compound  symmetry  system  method  electron affinity χ [eV]
In3AlAs2Sb2  P3m1  (11-20) surface, 6.6 Å film  HISS+SOC  4.13
LiYF4  I41/a, No. 88  (001) surface plane, film 5.3 angstroms in thickness  HSE06  1.43
TlCdBr3  Pnma, No. 62  (010) surface plane, film 6.1 angstroms in thickness  HSE06  2.97
LaInPo2  Amm2, No. 38  (010) surface plane, film 8.9 angstroms in thickness  vdW-DF  3.67
KNaHg2Br6  R-3, No. 148  (11-20) surface plane, film 14.2 angstroms in thickness  HSE12+SOC  3.68
InAl2NP2  I-4m2  (100) surface, 3.7 Å film  TASK  2.60
SnGeSi  Imma  (010) surface, 4.2 Å film, hydrogen-capped  LDA  3.59
RbTlO  C2/m, No. 12  (010) surface plane, film 11.0 angstroms in thickness  WC  1.57